First-principles data

As1 Rh1 S1 (space group #198)
functional: revTPSS
onset of strong absorption (10 per μm): 1.764 eV
reflectance at 589 nm: 54.31 %
refractive index at 589 nm: 5.684
extinction coefficient at 589 nm: 2.255
refractive index at 193 nm: 1.342
extinction coefficient at 193 nm: 2.230

Cd4 Hg1 S6 Zn1 (space group #8)
functional: HSE06 hybrid DFT
onset of strong absorption (10 per μm): 3.130 eV
reflectance at 589 nm: 20.00 %
refractive index at 589 nm: 2.577
extinction coefficient at 589 nm: 0.300
refractive index at 193 nm: 2.809
extinction coefficient at 193 nm: 1.461

ScInCrWO8 (space group P3m1)
functional: SCAN
onset of strong absorption (10 per μm): 2.808 eV
reflectance at 589 nm: 14.77 %
refractive index at 589 nm: 2.248
extinction coefficient at 589 nm: 0.000
refractive index at 193 nm: 2.239
extinction coefficient at 193 nm: 1.349

Cu6 Li2 Te8 Ti1 Zr1 (space group #216)
functional: r2SCAN meta-GGA
onset of strong absorption (10 per μm): 1.873 eV
reflectance at 589 nm: 36.79 %
refractive index at 589 nm: 3.771
extinction coefficient at 589 nm: 1.049
refractive index at 193 nm: 2.039
extinction coefficient at 193 nm: 1.708

In5 P2 S3 Sb1 (space group #25)
functional: sX-LDA
onset of strong absorption (10 per μm): 2.400 eV
reflectance at 589 nm: 28.40 %
refractive index at 589 nm: 3.248
extinction coefficient at 589 nm: 0.314
refractive index at 193 nm: 1.471
extinction coefficient at 193 nm: 2.064

In6TeO12 (space group R-3)
functional: r2SCAN meta-GGA
onset of strong absorption (10 per μm): 3.680 eV
reflectance at 589 nm: 13.18 %
refractive index at 589 nm: 2.140
extinction coefficient at 589 nm: 0.012
refractive index at 193 nm: 2.147
extinction coefficient at 193 nm: 0.569

Y4N2STeSe (space group Cm)
functional: r2SCAN meta-GGA
onset of strong absorption (10 per μm): 2.910 eV
reflectance at 589 nm: 22.55 %
refractive index at 589 nm: 2.806
extinction coefficient at 589 nm: 0.078
refractive index at 193 nm: 2.076
extinction coefficient at 193 nm: 1.704

IrRhP4 (space group Pc)
functional: LC-ωPBE
onset of strong absorption (10 per μm): 6.301 eV
reflectance at 589 nm: 24.31 %
refractive index at 589 nm: 2.945
extinction coefficient at 589 nm: 0.000
refractive index at 193 nm: 4.515
extinction coefficient at 193 nm: 0.378

Al1 Ga1 Ge2 S6 (space group #149)
functional: rev-vdW-DF2
onset of strong absorption (10 per μm): 2.080 eV
reflectance at 589 nm: 34.86 %
refractive index at 589 nm: 3.807
extinction coefficient at 589 nm: 0.520
refractive index at 193 nm: 2.381
extinction coefficient at 193 nm: 1.913

zirconium tungstate (ZrW2O8) (space group #15)
functional: r2SCAN meta-GGA
onset of strong absorption (10 per μm): 4.039 eV
reflectance at 589 nm: 16.26 %
refractive index at 589 nm: 2.352
extinction coefficient at 589 nm: 0.000
refractive index at 193 nm: 2.049
extinction coefficient at 193 nm: 1.214

Ag1 S4 Y1 Zr1 (space group #74)
functional: r2SCAN meta-GGA
onset of strong absorption (10 per μm): 2.402 eV
reflectance at 589 nm: 28.40 %
refractive index at 589 nm: 3.266
extinction coefficient at 589 nm: 0.215
refractive index at 193 nm: 2.181
extinction coefficient at 193 nm: 1.609

Cd2 Ge1 Se4 (space group #42)
functional: DFT (PBEsol)
onset of strong absorption (10 per μm): 2.223 eV
reflectance at 589 nm: 29.57 %
refractive index at 589 nm: 3.351
extinction coefficient at 589 nm: 0.316
refractive index at 193 nm: 1.939
extinction coefficient at 193 nm: 2.023

Ag2 Ge1 S3 (space group #36)
functional: HSE06 hybrid DFT
onset of strong absorption (10 per μm): 2.791 eV
reflectance at 589 nm: 21.73 %
refractive index at 589 nm: 2.742
extinction coefficient at 589 nm: 0.103
refractive index at 193 nm: 2.418
extinction coefficient at 193 nm: 1.417

boron monoselenide (BSe) (space group #166)
functional: mTASK
onset of strong absorption (10 per μm): 4.471 eV
reflectance at 589 nm: 19.04 %
refractive index at 589 nm: 2.548
extinction coefficient at 589 nm: 0.000
refractive index at 193 nm: 3.625
extinction coefficient at 193 nm: 1.208

Cu2 Ge1 S2 Te2 Zn1 (space group #1)
functional: DFT (PBEsol)
onset of strong absorption (10 per μm): 1.034 eV
reflectance at 589 nm: 31.47 %
refractive index at 589 nm: 3.318
extinction coefficient at 589 nm: 0.850
refractive index at 193 nm: 1.769
extinction coefficient at 193 nm: 2.150

Cl2 Hf1 S1 Te1 (space group #8)
functional: B1WC
onset of strong absorption (10 per μm): 2.477 eV
reflectance at 589 nm: 24.01 %
refractive index at 589 nm: 2.912
extinction coefficient at 589 nm: 0.156
refractive index at 193 nm: 1.896
extinction coefficient at 193 nm: 1.199

Al3 In1 N4 O4 Zn4 (space group #1)
functional: DFT (PBEsol)
onset of strong absorption (10 per μm): 3.240 eV
reflectance at 589 nm: 16.27 %
refractive index at 589 nm: 2.325
extinction coefficient at 589 nm: 0.226
refractive index at 193 nm: 2.316
extinction coefficient at 193 nm: 0.903

Ag1 Au1 Ba2 Te6 Y2 (space group #38)
functional: HSE06 hybrid DFT
onset of strong absorption (10 per μm): 2.833 eV
reflectance at 589 nm: 27.93 %
refractive index at 589 nm: 3.240
extinction coefficient at 589 nm: 0.084
refractive index at 193 nm: 1.706
extinction coefficient at 193 nm: 1.921

F7 In1 Sc2 (space group #65)
functional: HSE06 hybrid DFT
onset of strong absorption (10 per μm): 5.729 eV
reflectance at 589 nm: 6.218 %
refractive index at 589 nm: 1.664
extinction coefficient at 589 nm: 0.000
refractive index at 193 nm: 2.100
extinction coefficient at 193 nm: 0.602

potassium sulfhydrate (KHS) (space group #26)
functional: r2SCAN meta-GGA
onset of strong absorption (10 per μm): 5.427 eV
reflectance at 589 nm: 5.300 %
refractive index at 589 nm: 1.598
extinction coefficient at 589 nm: 0.000
refractive index at 193 nm: 1.989
extinction coefficient at 193 nm: 0.420

Na5AgAs2 (space group C2/m)
functional: r2SCAN meta-GGA
onset of strong absorption (10 per μm): 1.844 eV
reflectance at 589 nm: 33.77 %
refractive index at 589 nm: 3.535
extinction coefficient at 589 nm: 0.884
refractive index at 193 nm: 0.914
extinction coefficient at 193 nm: 1.713

sodium tetrathiophosphate (Na3PS4) (space group #31)
functional: HSE06 hybrid DFT
onset of strong absorption (10 per μm): 5.104 eV
reflectance at 589 nm: 9.387 %
refractive index at 589 nm: 1.883
extinction coefficient at 589 nm: 0.000
extinction coefficient at 193 nm: 0.951

TiTeSe4O12 (space group P-1)
functional: r2SCAN meta-GGA
onset of strong absorption (10 per μm): 3.299 eV
reflectance at 589 nm: 17.10 %
refractive index at 589 nm: 2.410
extinction coefficient at 589 nm: 0.008
refractive index at 193 nm: 1.950
extinction coefficient at 193 nm: 1.248

ordered MgS0.75Te0.25 (space group #115)
functional: r2SCAN meta-GGA
onset of strong absorption (10 per μm): 4.491 eV
reflectance at 589 nm: 14.06 %
refractive index at 589 nm: 2.200
extinction coefficient at 589 nm: 0.000
refractive index at 193 nm: 2.513
extinction coefficient at 193 nm: 1.720